First-principles data

cubic AlCo$_{4}$Ti$_{3}$ (space group Im$\bar{3}$m, cubic)
functional: PET-OMat-S (machine-learned potential)
V/N: 12.9 Å³/atom

monoclinic Co$_{2}$LaRu (space group C2/m, monoclinic)
functional: HSE
computed band gap: 0.00 eV

tetragonal GaMgNi$_{2}$ (space group P4/mmm, tetragonal)
functional: HSE
remark: without LO-TO splitting
highest phonon wavenumber at q = 0 (without LO–TO splitting): 281 cm⁻¹

NiAs-type BaO (space group P63/mmc), -2.4% uniaxial strain along [1-100]
functional: r²SCAN
total energy per atom referenced to zero strain: 2.775 meV atom⁻¹
stress along the uniaxial loading direction (positive for tension): -1.768 GPa

rhombohedral Ni$_{3}$O$_{6}$Pt (space group R3, rhombohedral)
functional: TM
formation enthalpy: -0.82 eV/atom

monoclinic Al$_{2}$Cs$_{2}$N$_{2}$S (space group C2/m, monoclinic)
functional: GGA-PBEsol
static ε$_{r}$: 12.2

hexagonal FrTe$_{2}$Y (space group P6$_{3}$/mmc, hexagonal), lattice fixed to that of FrScTe$_{2}$
functional: HSE
mean NN distance: 3.219 Å
average of the 6 shortest interatomic distances from the Y site: 3.050 Å

orthorhombic AgAlSSe (space group I2$_{1}$2$_{1}$2$_{1}$, orthorhombic)
functional: r²SCAN
hole effective mass m$_{h}$* harmonically averaged over directions: 1.043 m_0
ΔH$_{mix}$ relative to AgAlSe$_{2}$ (I$\bar{4}$2d) and AgAlS$_{2}$ (I$\bar{4}$2d): 4.661 meV atom⁻¹